First-principles data

ZrTi$_{2}$SnS$_{8}$ [P2], 2D form, 1L by DFT (LDA) (remark: doubtful: the cell's symmetry or starting geometry may have kept it from a lower structure) -> CBM depth below vacuum 6.18 eV
GaN, (110) film, about 10 Å thick, with In for the outermost Ga by r²SCAN+D3(BJ) -> CBM depth below vacuum 4.32 eV
W4S3O5, neutral S vacancy (site 1 of 2) in a sheet, 36-atom cell by DFT (PBE) (remark: doubtful) -> CBM depth below vacuum 4.35 eV
P$_{2}$Se$_{3}$ [P2$_{1}$/c], 2D form, 2 ML by hybrid DFT (HSE06) -> CBM depth below vacuum 3.41 eV
Mo$_{3}$SSe$_{4}$Te [Cm], 2D form, 2 ML by r²SCAN+rVV10 (remark: doubtful) -> CBM depth below vacuum 4.54 eV
AlN, (110) film, about 11 Å thick, with Ga for the outermost Al by hybrid DFT (HSE06) -> CBM depth below vacuum 3.10 eV
alpha-anhydrous cadmium sulfate(100) slab, d_slab = 16.4 Å by HSE06@PBE -> CBM depth below vacuum 4.38 eV
open-framework Si (Si24), (001) face, hydrogen-terminated film, 6.3 Å thick by DFT (PBE) -> CBM depth below vacuum 3.79 eV